Calculated properties

| crystal | space group | system | functional | remark | result |
|---|---|---|---|---|---|
| a shorted capacitor of wurtzite Al0.67Sc0.33N (0001) on Pt(111) and under Nb-ended NbN(111) | - | 8 cation planes thick, ordered alloy with zigzag chains of the rarer cation, fcc Pt and rock-salt NbN strained to fit the film, abrupt single-domain model, polarized toward the top interface | LDA on r2SCAN+rVV10 geometries | not checked against measurements; the top electrode is strained by up to 5.0%; a band edge is near the Fermi level in r2SCAN+rVV10, so carriers may spill into the film | internal electric field along the film normal (positive along the polarization) -7.2 MV/cm |
| amorphous Y2Si2O7 | - | reaction Si-O + HF → Si-F + H-O of one molecule with one Si-O bond, at one 1.64 Å bond picked as typical, with the attacked Si bonded to 4 O, and the leaving O to 2 Si at an angle of 134° to the bond | r2SCAN on r2SCAN+rVV10 geometries | not checked against measurements; a learned potential made the glass; other bonds change too; the search is unsure in glasses with a metal | energy of the unreacted molecule adjacent to the bond vs. the isolated molecule and guest-free glass 1.06 eV |
| NO* + * → N* + O* on Rh(100), with * a surface site | - | - | RPBE//rev-vdW-DF2 | - | reaction barrier measured from the adsorbed reactant 0.75 eV |
| non-crystalline InGaZnO₄ | - | O atom (bonded to 1 In, 1 Ga and 2 Zn; 2.76 Å from the defect) at an O vacancy with one H 2.3 Å away (charge -1; as H on metal; the missing O was bonded to 3 In and 1 Ga; the metals nearest to the vacant site are In at 1.9 Å, In at 1.9 Å, Ga at 2.1 Å, In at 2.6 Å and Ga at 3.6 Å) | DFT-r2SCAN | not checked against measurements; a learned potential made the glass; it may ionize in a larger cell; metals trap two of the electrons, and in HSE06 such forms are almost never as stable as charge +1; without the cell's charged background, about 0.2 eV higher per unit of positive charge; with the core hole its sign may differ | initial-state chemical shift of the O 1s binding energy from its mean in the defect-free film 0.10 eV; initial-state chemical shift of the O 1s XPS binding energy from the same atom's defect-free value 0.09 eV |
| intermediate in the aqueous oxidation of the Si-H bond of Si(SiH3)(OH)2-H (a cluster model of silicon) by peracetic acid with HF | - | 3 further explicit waters, etchant at 1 mol/L, its parts already together, multistep oxidation; at this point: adduct | ωB97M-V/SMD//B3LYP-D4 | - | Si-H Wiberg bond order (bond to the leaving group) 0.86; IAO partial charge of the central Si 1.18 e; leaving H atom charge (IAO) -0.18 e |
| the gas-phase dissociation Sc(iPr)Cl2 → Sc(iPr)Cl + Cl | - | - | CCSD(T)//ωB97X-D3(BJ) | not checked against measurements | 0 K bond dissociation energy 5.44 eV |
| cation-codoped polar orthorhombic ZrO₂ containing La (6.25% of cation sites) and Nb (6.25% of cation sites) | - | clamped to the polar phase's (001) plane at 0% biaxial strain, in its own lowest orientation, one quasi-random Zr28La2Nb2O64 cell | r2SCAN+rVV10 | - | Q_Bader(La), mean 2.15 e; Q_Bader(Zr), mean 2.69 e; Q_Bader(Nb), mean 2.87 e; Q_Bader(O), mean -1.33 e |
| amorphous In-Zn oxide (In:Zn = 1:3) | - | O atom (bonded to 1 In and 3 Zn; 3.28 Å from the defect) (the lower in shift of 2 such) at an O vacancy with one H 3.7 Å away (charge -1; as H on metal; the missing O was bonded to 4 Zn; the metals nearest to the vacant site are Zn at 1.3 Å, Zn at 1.7 Å, Zn at 1.7 Å, Zn at 2.8 Å and In at 3.3 Å) | DFT-r2SCAN | not checked against measurements; a learned potential made the glass; it may ionize in a larger cell; metals trap two of the electrons, and in HSE06 such forms are almost never as stable as charge +1; includes a lasting rearrangement of the glass; without the cell's charged background, about 0.2 eV higher per unit of positive charge; with the core hole its sign may differ | initial-state chemical shift of the O 1s binding energy from its mean in the defect-free film -0.46 eV; initial-state chemical shift of the O 1s XPS binding energy from the same atom's defect-free value -0.08 eV |
| α-quartz SiO₂(0001) slab terminated with 9.7 fluorine atoms per nm² | - | etch step (*O)2SiF2 + HF(g) + NH3(g) → (*O)SiF3 + *OH + NH3(g) (HF breaking the Si-O back bond, with NH3 as the proton's relay), 1.44 nm² cell | HSE06-D3(BJ)//r2SCAN+rVV10 with a ωB97M-V cluster correction | not checked against measurements | reaction energy from separated reactants to separated products -0.01 eV; relative energy of the adsorbed product state (separated reactants = 0) -0.64 eV |
| antiparallel bilayer of GaSe-type AlS on PtS2 sliding from AbC AccA to AbC BaaB stacking | - | sites lettered from the bottom, anions in capitals, strained to a common lattice | rev-vdW-DF2 | not checked against measurements | a-axis lattice constant 3.556 Å; change in the electrostatic potential discontinuity, top-side minus bottom-side vacuum -90.1 mV; switchable 2D sheet polarization (half the size of the change in dipole per area normal to the plane) 0.399 pC/m; max. interlayer shear stress leaving AbC AccA stacking 412 MPa |
| RuTi | Pm-3m | La migration by the vacancy mechanism, on Ti's site, paired with a vacancy of Ti, rich limits set by the pure elements or spontaneous vacancies, ignoring other compounds | optB86b-vdW on r2SCAN geometries | the same calculation in r2SCAN missed its lab check; an upper bound; diffusion in real samples may be far faster | activation energy of diffusion with equilibrium vacancies, Ru-rich 4.04 eV; activation energy of diffusion with equilibrium vacancies, Ti-rich 5.57 eV |
| tetragonal O₄SiZr | I4₁/amd, #141 | Y–P complex (Y_Zr–P_Si), in its lowest form at each charge | HSEsol | not checked against measurements | lowest eigenvalue of the elastic dipole tensor in charge state 0 (positive for lattice expansion) 4.9 eV; middle principal value of the elastic dipole tensor Pij at q = 0 (positive = expands the crystal) 9.8 eV; largest eigenvalue of the defect force-dipole tensor at charge 0 (positive when the defect expands the lattice) 9.8 eV |
| gas-phase reaction SnCl₄ + CH₃SH → Sn(CH₃S)Cl₃ + HCl | - | - | transition-state theory with Eckart tunneling on CCSD(T)//ωB97X-D3(BJ) | the same calculation in ωB97M-V missed its lab check on rates; its basis overbinds saddles with such heavy atoms, so the barrier is probably too low | log10 rate constant (cm3 molecule-1 s-1, 100 °C, high-P limit) -22.1; log10 rate constant (cm3 molecule-1 s-1, 200 °C, high-P limit) -20.4; log10 rate constant (cm3 molecule-1 s-1, 300 °C, high-P limit) -19.2; log10 rate constant (cm3 molecule-1 s-1, 400 °C, high-P limit) -18.4 |
| additional B atom in a-Ti₆₀Ni₄₀ | - | mean over cells | DFT-r2SCAN | not checked against measurements; a site's energy may be too low, if the glass itself settled; a most stable site has a host atom moved to another place, and a lower one may have been missed; the chain of hops may not join up in DFT; a learned potential made the glass | ZPE correction to the diffusion activation energy -0.01 eV |
| Ru(0001), with a quarter layer of O in hcp hollows (2×2) | - | band of the C-C stretch of CH bonded to two C and Ru (the 3rd highest in wavenumber of 3 such; 3 modes per cell) at the reacting site after the step RuCp2 → C10H9Ru* + H* (RuCp2 dissociates at a C-H bond of a ring), 1.0 nm² cell | r2SCAN+rVV10 | such values missed their lab check in r2SCAN+rVV10; the product may have lower forms | ω_harm (lowest mode of the band) 1095 cm⁻¹; highest harmonic frequency in the band 1124 cm⁻¹ |
| product complex of the gas-phase ligand exchange Ta(N(CH3)2)5 + Si2H6 → TaH(N(CH3)2)4 + CH3N(CH3)SiH2SiH3 | - | singlet | PW6B95-D3(BJ)//ωB97X-D3(BJ) | not checked against measurements | ΔH(298 K) relative to separated reactants -12.0 kJ/mol |
| hydroxylated α-Al2O3(0001), with 15.3 bridging OH per nm² | - | C atom (in a molecule with no bond to the surface; bonded to 2 H, N and C; one of 8 alike) of intact adsorbed Hf(NEt2)4, coverage 0.73 per nm² | PBEsol ΔSCF on r2SCAN+rVV10 geometries | its lab check passed, but had no case like this | C 1s BE (vs. E_vac of the adsorbate-free surface, one-point calibration to experiment) 289.91 eV |
| cubic AlCo | Pm3̄m, #221 | cleavage along the (211) plane, with a stepped cut in a cell of 4.88 × 7.98 Å | r2SCAN+rVV10 on r2SCAN geometries | not checked against measurements | Griffith work of fracture after relaxation (both fracture surfaces together, lowest-energy structure identified by r2SCAN) 6.26 J/m2 |
| monoclinic O₂Zr | - | Ni replacing Zr (Ni_Zr), net spin 2 μB at charge +2 and 1 μB at charge +1, in a metastable form at charge +1 | DFT-r2SCAN | the same atoms are lower as another defect; one charge would lose its carrier to a band; such values missed their lab check | ħΩ (charge +2, +2/+1 configuration coordinate) 29 meV; structural relaxation energy of the q = +1 state from the atomic positions of the q = +2 state 0.70 eV; Huang–Rhys factor in charge state +1, starting from the geometry of charge state +2 15; ħΩ (charge +1, +2/+1 configuration coordinate) 36 meV; free-to-bound emission linewidth at 0 K (electron capture in charge state +2) 0.42 eV |
| AlN | P6₃mc, #186 | ordered alloy with B substituting for 1 of 4 Al atoms, wurtzite structure, neutral Al3BN4 cell of symmetry Cm, B fills whole (0001) planes, in tension along [0001], other stresses relaxed | DFT-r2SCAN | the cell distorts with no load, and only one orientation of that was followed; B has broken a bond, so the cell is no longer wurtzite | volume change at 15% tensile strain 10.4 %; volume change at 17.5% tensile strain 12.6 %; volume change at 18.8% tensile strain 13.7 %; volume change at 20% tensile strain 15.0 % |
| the reaction HBr* → Br* + H* on Si-terminated NbSi2(10-12) precovered with 6.5 Br per nm² | - | 1.53 nm² cell | optB88-vdW//rev-vdW-DF2 | the same calculation in rev-vdW-DF2 missed its lab check on clean surfaces' barriers; the surface itself rearranges | reaction barrier measured from the adsorbed reactant 0.69 eV; reverse reaction barrier with respect to separately adsorbed products 1.34 eV; transition-state level on the energy profile, with the gas-phase reactant as zero 0.37 eV |
| fluorinated bixbyite In2O3(111), with 3.4 bridging F per nm² | - | reacted HCl (split into Cl (on In) and H (on O)), coverage 0.56 per nm² | r2SCAN on r2SCAN+rVV10 geometries | other products may be lower | adsorption-induced vacuum level shift ΔE_vac (relative to the surface without adsorbate) -0.03 eV |
| solution-phase process Si(OH)₃(OC(O)(CH₃)) + H₂O → CH₃COOH + Si(OH)₄ (solvent: water) | - | undissociated molecules at 1 mol/L in pure water, no explicit solvent | DLPNO-CCSD(T)/CBS//B3LYP-D4 plus ωB97M-V/SMD solvation | checked against only a few measurements | Gibbs free energy change for the reaction at 25 °C -22.6 kJ/mol |
| substitutional lithium on an niobium site in a-Ni₆₀Nb₄₀ | - | mean over sites | DFT-r2SCAN | this method missed its lab check; a learned potential made the glass; only 2 sites gave a value; sites were chosen for an easy hop of the host's atom | Q − Q_self for the vacancy hop, with Nb as the self-diffusing atom (barrier difference less binding) -0.47 eV |